First-principles data

Task: estimate the LDA result for TiSHI in R3m.
Answer: c13 14.14 GPa, c33 63.66 GPa, c44 13.33 GPa and Poisson's ratio (Hill) 0.255

Task: estimate the r2SCAN result for CsNaS2 in Imm2.
Answer: enthalpy of formation -0.97 eV/atom

Task: estimate the PBEsol result for Co₂BaSi₂ in I4/mmm, #139.
Answer: cell volume per atom 17.9 Å^3/atom

Task: estimate the HLE17 result for RbIO₃ in Pmn2₁, #31.
Answer: onset energy of strong light absorption (abs. coeff. 10/μm) 3.493 eV, spectral reflectance at 589 nm 12.23 %, index of refraction at 589 nm 2.076, optical extinction coefficient at a wavelength of 589 nm 0.000, index of refraction at 193 nm 1.614 and optical extinction coefficient at a wavelength of 193 nm 0.650

Task: estimate the r2SCAN result for Cs3KAu2AsP in Pm (+1% biaxial strain in the (001) plane).
Answer: d_max from Au to its first coordination shell 2.511 angstrom and relative change in the (001) interplanar spacing -1.151 %

Task: estimate the r2SCAN result for Pd₅Mg in Cmmm, #65 (P = 1.5 GPa) (remark: without LO-TO splitting).
Answer: highest Γ-point phonon frequency 264 1/cm

Q: What does PBEsol give for In₅AlP₆ in P3̄1m, #162?
A: The enthalpy of formation is -0.01 eV/atom.

Task: estimate the PBEsol result for Zn2SSe in P3m1 (+1% biaxial strain in the (0001) plane, other dimensions held).
Answer: ΔE vs. the undeformed cell 1.828 meV atom⁻¹ and ⟨σ∥⟩ (tension positive) 1.617 GPa

Task: estimate the r²SCAN+D3(BJ) result for Ga₂AsPS₆Se₂ in P1, #1.
Answer: ⟨ε∞⟩ 5.619 and isotropically averaged refractive index n(λ → ∞) 2.370

Q: What does HSE06 give for InLaF₆ in Fm3̄m, #225 (ε_biax = -1% in the (001) plane)?
A: The computed minimum direct band gap is 8.441 eV, the ΔE vs. the undeformed cell is 2.804 meV atom⁻¹ and the ⟨σ∥⟩ (tension positive) is -2.155 GPa.

Task: estimate the PBEsol result for BaAsBS₄ in C2/m, #12.
Answer: enthalpy of formation -0.90 eV/atom

Q: What does vdW-DF3-opt2 give for PtSnHfSe₆ in R3, #146?
A: The effective mass of electrons is 1.28 mₑ.